{"formula": "KScO2", "sg": "R-3m", "case": "interstitial H", "xc": "DD-RSH-CAM", "E(+1/−1) - E_VBM [eV]": 5.07, "E_CBM - E(+1/−1) [eV]": 2.07}